Simulation summary

When In2GaAs3 (I-4m2) (+1.2% biaxial strain in the (001) plane) is calculated with HSEsol, the theoretical Eg is 0.40 eV.
When CsAlSiO4 (Pna21) is calculated with SevenNet-l3i5 (machine-learned potential), the formation energy per atom is -2.80 eV/atom.
When YFe₄Sn₄Ge₂ (I-42m) is calculated with PBE, the lattice parameter a is 6.402 Å and the lattice parameter c is 9.658 Å.
When Pb₈Sb₄OH₂ (I4/mmm) is calculated with PBEsol, the DOS near EF (about ±0.4 eV) is 0.288 states/eV per atom.
We ran PBEsol on TiMoN₂ (P-6m2) and found that its DOS near EF (about ±0.2 eV) is 0.441 states/eV per atom and its Fermi-surface average of vF is 4.429 10⁵ m/s.
We ran PBEsol+D3(BJ) on Zn₂SnGeO₆ (R3) (+3% uniaxial strain along [0001], other dimensions held) and found that its average electron effective mass is 0.19 m_0.
We ran GFN1-xTB (tight binding) on Si6C (R3m) (-1.5% uniaxial strain along [11-20]) and found that its cell volume per atom is 18.9 Å^3/atom.
When Cd₃BeS₃Se (R3m) (+1.5% shear strain between [1-100] and [11-20]) is calculated with HSE06@PBE, the theoretical Eg is 2.38 eV.
We ran revTPSS on ordered Sn₀.₅Si₀.₅O₂ (I4₁/a) and found that its average electron effective mass is 0.26 m_0.
When Sr₃HfTiO₇ (I4mm) is calculated with MS2, the mh* (harmonic average over directions) is 1.394 m_0.
When TiReS₂Se₂ (P-6m2) is calculated with PBE+D3(BJ), the formation energy per atom is -0.74 eV/atom.
We ran PBEsol on Cd₂Zn₈S₈TeSe (Pm) (+1.5% uniaxial strain along [100]) and found that its cell volume per atom is 21.6 Å^3/atom.